hybrid DFT (HSE06) run on Ti4Rh5Al (P4/mmm), (110) surface, film 6.2 angstroms in thickness (remark: doubtful: it includes the strain energy of another functional's geometry) finished: γ_surf = 2.14 J/m^2
hybrid DFT (HSE06) run on Ta8Mo (I4/mmm), (100) surface, film 14.7 angstroms in thickness (remark: doubtful: it includes the strain energy of another functional's geometry) finished: γ_surf = 2.57 J/m^2